DFT results

Formula & Symmetry & System & Theory & Remark & Result \\
\hline
NiSO4 & Cmcm & - & r2SCAN+rVV10 & - & calculated minimum vertical gap between the valence and conduction bands 2.89 eV \\
Na(NH3)BH4 & Cc & no spin & r2SCAN & - & calculated minimum vertical gap between the valence and conduction bands 5.85 eV \\
Cu1 O4 Pt2 & P4$_2$/mmc & - & r2SCAN & - & total magnetic moment per atom 0.00 Bohr magnetons per atom \\
Ca3EuYbO5 & P4/nmm & - & r2SCAN & the magnetic order is undecided & total magnetic moment per atom 0.69 Bohr magnetons per atom \\